Computed values

## an O dangling bond (backed by one Si) with added OH near the interface of SiO2 on Si(001), 4.0 Å into the amorphous SiO2 from interface 1
DFT-HSE06 results
remark: one site in one model; shallow levels aren't counted; a lower structure may be missing
thermodynamically stable charge state across the entire band gap of Si: 0.00 e